First-principles data

At the HSE06 on r2SCAN+rVV10 geometries level, a freestanding (110)-oriented tetragonal Hf0.5Zr0.5O2 (P42/nmc) thin film with a thickness of 8 cation layers (indexed on a 3.6 × 3.6 × 5.2 Å cell, Hf and Zr in alternate planes, in-plane lattice relaxed, with areas as cut, bare) (remark: not checked against measurements; the k-mesh can miss a band edge) shows a mean IE of the two faces of 8.37 eV, an electron affinity referenced to the mean vacuum level of the two surfaces of 3.24 eV and a calculated Eg (counting any surface states) of 5.1 eV.